Crystal  Symmetry  Method  Result
Cu2 Na2 Se4 Ti1  C2/m  DFT (r2SCAN)  mean Bader basin volume (Na) 9.7 Å³; mean Bader basin volume (Cu) 13.2 Å³; mean Bader basin volume (Ti) 10.2 Å³; mean Bader basin volume (Se) 30.9 Å³
IrB  P63/mmc  DFT (r2SCAN)  permittivity at 633 nm (ε1) 7.7; permittivity at 633 nm (ε2) 14
Sc2 Te6 Tl2 U1  C2/m  r²SCAN+rVV10  mean Bader charge (Tl) 0.51 e; mean Bader charge (Sc) 1.69 e; mean Bader charge (U) 1.76 e; mean Bader charge (Te) -1.03 e
Bi1 Cs1 S1 Se1  R3m  r²SCAN shifted to the HSE06 gap + spin-orbit coupling  refractive index at long wavelengths 2.97; electronic permittivity 8.81; refractive index at 589 nm 3.78; birefringence at long wavelengths 0.260; birefringence at 589 nm 0.734; onset of direct absorption at 1 per μm 1.70 eV
Br6 Mn1 Na1 Tl1  P312  r²SCAN+U+rVV10  electron mass (in the ab plane) 0.29 m_e; electron mass (along c) 0.25 m_e
Hf1 In3  I4/mmm  DFT (r2SCAN)  absorption of a small sphere in water (400 to 700 nm) 7.7 μm²/μm³; absorption of a small sphere in water (700 to 1350 nm) 3.4 μm²/μm³
Co2 Fe1 Ni5  Pbam  DFT (r2SCAN)  volume 10.8 Å³/atom
Na3Np2TiS6  C2/m  DFT (r2SCAN)  magnetisation 0.39 T
Ba1 Cu1 Ga5 Pt1  Imm2  DFT (r2SCAN)  resistivity times mean free path along worst axis 20.6 ×10⁻¹⁶ Ω m²
In1 La1 Mg1  Imma  DFT (r2SCAN)  field gradient Vzz (La) 9.48 ×10²¹ V/m²; field gradient's asymmetry (La) 0.92; quadrupole coupling size (La) 47.2 MHz; highest NQR line (La) 9.20 MHz; field gradient Vzz (Mg) 0.59 ×10²¹ V/m²; field gradient's asymmetry (Mg) 0.50
Mo1 V1 W1  Amm2  DFT (r2SCAN)  plasma frequency 6.24 eV; rms Fermi velocity 7.23 ×10⁵ m/s; resistivity times mean free path 9.73 ×10⁻¹⁶ Ω m²; lowest plasma frequency 5.80 eV; highest plasma frequency 6.47 eV; resistivity times mean free path along best axis 9.09 ×10⁻¹⁶ Ω m²
K2TaF7  Pnma  DFT (r2SCAN)  energy above hull 12 meV/atom; cohesive energy 5.04 eV/atom; density 4.07 g/cm³; formation energy with spin-orbit coupling -3.458 eV/atom
Co1 Pd1 Sc1 Sn1  F-43m  r²SCAN + spin-orbit coupling  magnetic anisotropy constant 0.043 MJ/m³; magnetic anisotropy energy 0.018 meV per magnetic atom
Au8 In1 Mn2  C2/m  DFT (r2SCAN)  mean Bader charge (Mn) 1.03 e; mean Bader charge (Au) -0.37 e; mean Bader charge (In) 0.92 e
Ru1 Sc3 Te2 Zr3  P-62m  DFT (r2SCAN)  nearest neighbours (Sc–Ru) 2.62 Å; nearest neighbours (Zr–Te) 3.00 Å
Co4 Fe3 V2  C2/m  DFT (r2SCAN)  plasma frequency 3.66 eV; rms Fermi velocity 2.79 ×10⁵ m/s; resistivity times mean free path 11.3 ×10⁻¹⁶ Ω m²; lowest plasma frequency 3.12 eV; highest plasma frequency 4.01 eV; resistivity times mean free path along best axis 9.63 ×10⁻¹⁶ Ω m²